DFT results

With rev-vdW-DF2, we obtain for monoclinic C6H18BGaO (#14) (under an applied pressure of 2 GPa) an electron effective mass of 0.96 electron masses.
Calculations on orthorhombic YbI2 (ytterbium(II) iodide) (#58) with HSE06+BSE yield a median energy of the optical transitions of 6.029 eV.
With DFT-PBEsol, we obtain for Na2LaSbSe4 (P2/m) a volume of 26.6 Å³ per atom.
Calculations on tetragonal Fr2AsOF5 (#107) (ε_[110] = -0.8%, uniaxial) with HISS yield a calculated smallest direct gap of 6.204 eV and a hole mass (harmonic mean over directions) of 2.623 m_e.
Calculations on tetragonal SnPb2SiAs4 (#121) with PET-MAD-S 1.6 (machine-learned potential) yield a volume of 30.1 Å³ per atom.
With SevenNet-l3i5 (machine-learned potential), we obtain for rhombohedral PtCo3Ir (#160) an elastic constant C44 of 72.60 GPa, a Poisson's ratio (Hill average) of 0.334, a longitudinal speed of sound in a polycrystal of 5.006 km/s, a transverse speed of sound in a polycrystal of 2.502 km/s and an elastic Debye temperature of 355.6 K.
Calculations on monoclinic Zn4Hg2Cd2SeS7 (#6) (+4.5% [010]/[001] shear strain) with DFT-r2SCAN yield a mean distance to the nearest neighbour of 2.393 Å, a shortest distance from Zn to its first shell of neighbours of 2.314 Å and a longest distance from Zn to its first shell of neighbours of 2.491 Å.
Calculations on MgAgGaSe3 (Cm) with DFT-r2SCAN yield a calculated band gap of 0.72 eV.
Calculations on MgZn6Se5Te2 (R3m) (+1.6% biaxial strain in the (0001) plane) with DFT-r2SCAN yield a volume of 25.4 Å³ per atom.
With HSE06+BSE, we obtain for tetragonal Mo2PbCaO8 (#82) a binding energy of the lowest direct exciton of 0.827 eV, an energy of the lowest bright exciton of 3.322 eV, an onset of strong absorption (10 per μm) of 3.273 eV, a reflectance at 589 nm of 16.58 % and a refractive index at 589 nm of 2.374.
Calculations on W5Te8 (C2/m) (+1.5% uniaxial strain along [001], other dimensions held) with optB88-vdW yield a calculated band gap of 0.00 eV.
With DFT-HSE06, we obtain for tetragonal Co2PdRu2Mn (#99) (remark: not the ground state) a density of states within about 0.2 eV of the Fermi level of 0.429 states/eV per atom, a spin polarisation near the Fermi level of -21.12 % and a largest spin moment on one atom of 3.907 μB.